Task: estimate the r²SCAN result for Y6Mg5Bi (space group Immm, no. 71).
Answer: interband contribution to ε2 at 3 eV 11 and interband contribution to ε2 at 5 eV 5.1

Q: What does r2SCAN+rVV10 give for K2ZrGeS5 (space group Cmc21)?
A: The E_form is -1.31 eV per atom.